YSc₃AlN₅ (R3m), C_N (site 1 of 5), 1 in 15 / DFT (LDA) (remark: doubtful: the moment doesn't fit the electron count, so bands are partly filled on this k-mesh) / total spin magnetic moment of the cell: 0.686 μB / largest atomic spin magnetic moment: 0.256 μB
NaFeAs (P4/nmm), (100) surface, 5.8 Å film / DFT-PBEsol (remark: doubtful) / avg. NN distance rNN: 2.495 Å / slab thickness between the outermost nuclei: 4.832 Å / minimum distance between any two atoms: 2.250 Å
H₂CdGeO₄ (Pm), neutral V_H (site 2 of 2), 32-atom cell / DFT-PBEsol / calculated max. energy gap near EF: 1.362 eV / calculated occupied-unoccupied gap: 0.000 eV
Ge₂SSe (P2₁/m), nanosheet, 1 layer / rVV10 / cleavage energy Ecl: 0.50 J m-2